When Bi3Sn2Zn2As [#5] is calculated with DFT-PBEsol, the density of states within about 0.4 eV of the Fermi energy is 0.124 states/eV per atom and the maximum phonon frequency at Γ (simulation cell) is 228.8 cm^-1.

When Ba2CaSr3F6 [C2/m] is calculated with rev-vdW-DF2, the density of states within about 0.4 eV of the Fermi energy is 0.452 states/eV per atom.

When NiNbHf [#129] is calculated with rSCAN, the density of states within about 0.4 eV of the Fermi energy is 0.790 states/eV per atom.

We ran DFT-HSE06 on Al9NbTaHf [#42] and found that its density of states within about 0.4 eV of the Fermi energy is 0.199 states/eV per atom.

When La3Fe2RuCo6 [C2/m] is calculated with DFT-r2SCAN, the density of states within about 0.4 eV of the Fermi energy is 0.859 states/eV per atom, the DOS spin polarization near EF is -40.10 %, the maximum phonon frequency at Γ (simulation cell) is 286.3 cm^-1, the maximum site-projected spin moment is 2.739 μB and the enthalpy of mixing ΔH_mix from the R-3m end members LaRuCo2 and LaFeCo2 is 3.142 meV atom⁻¹.

When Be4TeO3 [#215] is calculated with WC, the density of states within about 0.4 eV of the Fermi energy is 0.143 states/eV per atom.

When Sc4As3S [#65] is calculated with WC, the density of states within about 0.4 eV of the Fermi energy is 0.272 states/eV per atom.

When Ru4SrBaP4 [#65] is calculated with HSE12+SOC, the density of states within about 0.4 eV of the Fermi energy is 0.217 states/eV per atom and the enthalpy of mixing ΔH_mix from the I4/mmm end members BaRu2P2 and SrRu2P2 is 11.33 meV atom⁻¹.

When TiS [#194] is calculated with PBEsol+SOC, the density of states within about 0.4 eV of the Fermi energy is 0.626 states/eV per atom.

When NbO2 [#194] is calculated with rVV10, the density of states within about 0.4 eV of the Fermi energy is 0.695 states/eV per atom.

When VTa2 [#129] is calculated with DFT-PBEsol, the density of states within about 0.4 eV of the Fermi energy is 1.392 states/eV per atom.

We ran DFT-r2SCAN on GaInCo4Y4 [#12] and found that its density of states within about 0.4 eV of the Fermi energy is 0.786 states/eV per atom, its DOS spin polarization near EF is -30.82 %, its maximum phonon frequency at Γ (simulation cell) is 230.8 cm^-1, its maximum site-projected spin moment is 1.375 μB and its enthalpy of mixing ΔH_mix from the Immm end members Y2Co2Ga and Y2Co2In is -9.428 meV atom⁻¹.

When La4O [#221] is calculated with LDA (VWN), the density of states within about 0.4 eV of the Fermi energy is 1.162 states/eV per atom.

We ran DFT (LDA) on In5AlNi2Co4 [#139] and found that its density of states within about 0.4 eV of the Fermi energy is 0.647 states/eV per atom.

We ran DFT-PBEsol on MoSi5C6 [#156] and found that its density of states within about 0.4 eV of the Fermi energy is 0.184 states/eV per atom, its isotropic shear modulus μ (Hill approximation) is 151.1 GPa, its VRH Young's modulus is 369.9 GPa, its stiffness matrix element C11 is 455.3 GPa, its stiffness matrix element C12 is 125.0 GPa and its stiffness matrix element C13 is 85.20 GPa.

We ran PBEsol+SOC on Ni6Rh3Sc2Y [#12] and found that its density of states within about 0.4 eV of the Fermi energy is 1.129 states/eV per atom, its maximum site-projected spin moment is 0.354 μB and its magnitude of the largest atomic orbital magnetic moment is 0.025 μB.